When TaMoSi2C4 in P3m1 is calculated with GGA-PBEsol, the E_form is 0.12 eV/atom.

When Co5Pt2Fe2Mn in P4/mmm is calculated with r²SCAN, the E_form is -0.17 eV/atom.

When AlInZnTe4 in I-4 is calculated with LDA (remark: doubtful: it includes the strain energy of another functional's geometry), the E_form is -0.34 eV/atom.

We ran HSE on InGeBi in Cm and found that its E_form is 0.18 eV/atom.

We ran GGA-PBEsol on Ga2Ti6O in Fm-3m and found that its E_form is -0.95 eV/atom.

We ran BEEF-vdW on VSnS3Se in Pm (remark: doubtful: it includes the strain energy of another functional's geometry) and found that its E_form is -0.52 eV/atom.

When Ga2NiLu3Ge3 in P-62m is calculated with r²SCAN, the E_form is -0.59 eV/atom.

When Al3PAs2 in Immm is calculated with r2SCAN+D4, the E_form is -0.31 eV/atom.

When ordered In0.5Ga0.5Se in P42/m is calculated with PET-OMat-S (machine-learned potential), the E_form is -0.41 eV/atom.

We ran WC on Al5NiFe4 in P4/mmm (remark: doubtful: it includes the strain energy of another functional's geometry) and found that its E_form is -0.43 eV/atom.

We ran rev-vdW-DF2 on W3TaS4Te4 in Pm and found that its E_form is -0.53 eV/atom.

When Ru3Hf3GeSi2 in P-62m is calculated with r²SCAN, the E_form is -0.89 eV/atom.